DFT results

DFT (LDA) gives Nb3CoAl3Si2 in P-62m a volume of 14.2 Å³/atom.